First-principles data

Within DFT (r2SCAN), Li₂BiSbO₆ [#146] is found to have a net magnetization of 0.00 Bohr magnetons per atom.

MnIrAl2 [I4/mmm] was studied in DFT (r2SCAN), where its calculated energy gap equals 0.00 eV.

Within DFT (r2SCAN), MgCu₃Al₄Sn [#119] is found to have a V/N of 17.0 A^3/atom.

LaAu5 [P6/mmm] was studied in DFT (r2SCAN), where its maximum phonon frequency ω_max at the Gamma point (no NAC) equals 187 cm-1 and its frequency of the lowest-lying optical mode equals -19 cm-1.

Within DFT (r2SCAN), LuPdZn [#189] is found to have a ΔE_f of -0.75 eV per atom.

Within DFT (r2SCAN), YTe₂ [#129] is found to have a width of the hyperbolic energy window of 1.21 eV, a chroma in the L*a*b* color space of 14, a lightness index L* of 59, a color coordinate a* of 7, a b* value of -12 and a minimum ħω_p over polarizations of 0.25 eV.

Within the Bethe-Salpeter equation (on r2SCAN's bands), Cs₃CoCl₆ [#225] is found to have a Bethe-Salpeter binding energy E_b of the first singlet exciton of 2.779 eV, an energy offset ΔE of the lowest optically bright exciton from the lowest singlet state of 1915 meV and an E(S_1) − E(T_1) of 625.6 meV.

Within DFT (r2SCAN), DyReN₂ [#12] (remark: 4f levels left out) is found to have a calculated energy gap of 0.00 eV.